r2SCAN predicts that tetragonal MgNi2Ga (space group No. 123) has a mean Bader atomic volume of magnesium of 5.4 Å3, a mean Bader atomic volume of nickel of 16.7 Å3 and a mean Bader atomic volume of gallium of 12.4 Å3. r2SCAN predicts that monoclinic Cu3P11 (space group No. 8) has a mean Bader atomic volume of copper of 14.7 Å3 and a mean Bader atomic volume of phosphorus of 18.9 Å3. r2SCAN gives triclinic KMg3AlSi3O10(OH)2 (space group No. 1) a mean Bader atomic volume of potassium of 21.3 Å3, a mean Bader atomic volume of magnesium of 4.5 Å3, a mean Bader atomic volume of aluminum of 3.5 Å3, a mean Bader atomic volume of hydrogen of 3.0 Å3, a mean Bader atomic volume of silicon of 2.8 Å3 and a mean Bader atomic volume of oxygen of 16.4 Å3. r2SCAN predicts that cubic Dy3Ni6Ga2 (space group No. 229) has a mean Bader atomic volume of dysprosium of 17.9 Å3, a mean Bader atomic volume of nickel of 14.0 Å3 and a mean Bader atomic volume of gallium of 16.7 Å3. r2SCAN predicts that rhombohedral Sc4Rh2Cu (space group No. 166) has a mean Bader atomic volume of scandium of 11.9 Å3, a mean Bader atomic volume of rhodium of 31.9 Å3 and a mean Bader atomic volume of copper of 19.0 Å3. r2SCAN+U predicts that MgZn2Fe3O8 (space group R-3m) has a mean Bader atomic volume of magnesium of 4.4 Å3, a mean Bader atomic volume of zinc of 10.7 Å3, a mean Bader atomic volume of iron of 7.3 Å3 and a mean Bader atomic volume of oxygen of 12.6 Å3. r2SCAN gives tetragonal La2RhPt3Zn4 (space group No. 115) a mean Bader atomic volume of lanthanum of 21.2 Å3, a mean Bader atomic volume of rhodium of 19.6 Å3, a mean Bader atomic volume of platinum of 24.9 Å3 and a mean Bader atomic volume of zinc of 13.5 Å3. r2SCAN+rVV10 gives La3AgSiTe7 (space group P63) a mean Bader atomic volume of silver of 22.0 Å3, a mean Bader atomic volume of lanthanum of 23.3 Å3, a mean Bader atomic volume of silicon of 15.2 Å3 and a mean Bader atomic volume of tellurium of 38.8 Å3. r2SCAN+U predicts that triclinic SrZnMn(PO4)2 (space group No. 2) has a mean Bader atomic volume of strontium of 17.2 Å3, a mean Bader atomic volume of zinc of 10.0 Å3, a mean Bader atomic volume of manganese of 10.0 Å3, a mean Bader atomic volume of phosphorus of 2.8 Å3 and a mean Bader atomic volume of oxygen of 14.5 Å3. r2SCAN gives monoclinic Ni8AlGe2 (space group No. 12) a mean Bader atomic volume of nickel of 11.7 Å3, a mean Bader atomic volume of aluminum of 5.5 Å3 and a mean Bader atomic volume of germanium of 12.5 Å3. r2SCAN gives Y2Co2Zn (space group C2/c) a mean Bader atomic volume of yttrium of 16.4 Å3, a mean Bader atomic volume of cobalt of 20.2 Å3 and a mean Bader atomic volume of zinc of 19.9 Å3. r2SCAN+rVV10 gives Pd3Se4 (space group R-3m) a mean Bader atomic volume of palladium of 16.2 Å3 and a mean Bader atomic volume of selenium of 21.9 Å3. r2SCAN gives tetragonal SrIr2Ga2 (space group No. 129) a mean Bader atomic volume of strontium of 17.2 Å3, a mean Bader atomic volume of iridium of 24.8 Å3 and a mean Bader atomic volume of gallium of 14.1 Å3. r2SCAN+rVV10 gives orthorhombic C3H6P2O3 (space group No. 31) a mean Bader atomic volume of carbon of 9.5 Å3, a mean Bader atomic volume of hydrogen of 6.3 Å3, a mean Bader atomic volume of phosphorus of 17.6 Å3 and a mean Bader atomic volume of oxygen of 14.9 Å3. r2SCAN predicts that tetragonal CaAlCmO4 (space group No. 107) has a mean Bader atomic volume of calcium of 11.4 Å3, a mean Bader atomic volume of aluminum of 3.0 Å3, a Bader basin volume averaged over Cm sites of 16.3 Å3 and a mean Bader atomic volume of oxygen of 12.7 Å3. r2SCAN+U+rVV10 predicts that monoclinic CuMn5O12 (space group No. 12) has a mean Bader atomic volume of copper of 7.3 Å3, a mean Bader atomic volume of manganese of 6.8 Å3 and a mean Bader atomic volume of oxygen of 12.2 Å3. r2SCAN predicts that tetragonal KAc(CN2)2 (space group No. 97) has a mean Bader atomic volume of potassium of 16.5 Å3, a mean Bader atomic volume of actinium of 22.7 Å3, a mean Bader atomic volume of carbon of 6.1 Å3 and a mean Bader atomic volume of nitrogen of 16.4 Å3. r2SCAN predicts that FeIr3 (space group Pm-3m) has a mean Bader atomic volume of iron of 9.0 Å3 and a mean Bader atomic volume of iridium of 15.4 Å3. r2SCAN+rVV10 gives Pb2CdO2F2 (space group C2/m) a mean Bader atomic volume of lead of 24.7 Å3, a mean Bader atomic volume of cadmium of 15.0 Å3, a mean Bader atomic volume of oxygen of 14.3 Å3 and a mean Bader atomic volume of fluorine of 14.4 Å3. r2SCAN gives YRhPd4 (space group Cmmm) a mean Bader atomic volume of yttrium of 15.5 Å3, a mean Bader atomic volume of palladium of 17.8 Å3 and a mean Bader atomic volume of rhodium of 18.1 Å3. r2SCAN predicts that La3InS6 (space group P21212) has a mean Bader atomic volume of lanthanum of 20.7 Å3, a mean Bader atomic volume of indium of 16.1 Å3 and a mean Bader atomic volume of sulfur of 27.6 Å3. r2SCAN+U+rVV10 gives triclinic TlBaFe2Br8 (space group No. 1) a mean Bader atomic volume of thallium of 31.9 Å3, a mean Bader atomic volume of barium of 27.3 Å3, a mean Bader atomic volume of iron of 13.3 Å3 and a mean Bader atomic volume of bromine of 39.8 Å3. r2SCAN gives orthorhombic La3Cu2Ga9 (space group No. 71) a mean Bader atomic volume of lanthanum of 22.2 Å3, a mean Bader atomic volume of copper of 16.3 Å3 and a mean Bader atomic volume of gallium of 19.5 Å3. r2SCAN predicts that trigonal K3Tl(SeO4)2 (space group No. 164) has a mean Bader atomic volume of potassium of 21.1 Å3, a mean Bader atomic volume of thallium of 28.1 Å3, a mean Bader atomic volume of selenium of 8.5 Å3 and a mean Bader atomic volume of oxygen of 18.4 Å3. r2SCAN predicts that trigonal BaLaPt2As2 (space group No. 164) has a mean Bader atomic volume of barium of 26.1 Å3, a mean Bader atomic volume of lanthanum of 20.9 Å3, a mean Bader atomic volume of platinum of 26.0 Å3 and a mean Bader atomic volume of arsenic of 23.5 Å3. r2SCAN gives tetragonal Pt12AuSb3 (space group No. 123) a mean Bader atomic volume of platinum of 16.9 Å3, a mean Bader atomic volume of gold of 16.1 Å3 and a mean Bader atomic volume of antimony of 15.0 Å3. r2SCAN predicts that rhombohedral Sc4Ni2IrCu (space group No. 166) has a mean Bader atomic volume of scandium of 10.6 Å3, a mean Bader atomic volume of nickel of 19.9 Å3, a mean Bader atomic volume of iridium of 26.9 Å3 and a mean Bader atomic volume of copper of 20.6 Å3. r2SCAN+rVV10 gives rhombohedral KNdS2 (space group No. 166) a mean Bader atomic volume of potassium of 21.0 Å3, a mean Bader atomic volume of neodymium of 19.2 Å3 and a mean Bader atomic volume of sulfur of 34.8 Å3. r2SCAN+rVV10 gives C16H8F4I2N2O2 (space group P-1) a mean Bader atomic volume of carbon of 9.6 Å3, a mean Bader atomic volume of hydrogen of 5.8 Å3, a mean Bader atomic volume of oxygen of 15.3 Å3, a mean Bader atomic volume of nitrogen of 9.2 Å3, a mean Bader atomic volume of iodine of 42.9 Å3 and a mean Bader atomic volume of fluorine of 16.1 Å3. r2SCAN gives tetragonal MgPt4 (space group No. 87) a mean Bader atomic volume of magnesium of 5.0 Å3 and a mean Bader atomic volume of platinum of 17.9 Å3. r2SCAN predicts that monoclinic Mn2Ni3Pt2 (space group No. 12) has a mean Bader atomic volume of manganese of 10.2 Å3, a mean Bader atomic volume of nickel of 11.2 Å3 and a mean Bader atomic volume of platinum of 18.1 Å3. r2SCAN+U predicts that LiAgNpBr6 (space group P-31c) has a mean Bader atomic volume of lithium of 4.0 Å3, a mean Bader atomic volume of silver of 20.7 Å3, a mean Bader atomic volume of neptunium of 19.6 Å3 and a mean Bader atomic volume of bromine of 36.8 Å3.